First-principles data

MgCdSTe [P3m1], +1% uniaxial strain along [0001] by PET-OMat-S+D3(BJ) (machine-learned potential) → volume 28.7 Å³/atom
Y3La5Mg4 [I4/mmm, No. 139] by r2SCAN+SOC → volume 31.8 Å³/atom
Al2Pt2LaSc [P-3m1, No. 164], under 4 GPa by HISS → volume 19.4 Å³/atom
TiNbWAl [P4mm], at 5 GPa by PBEsol → volume 15.7 Å³/atom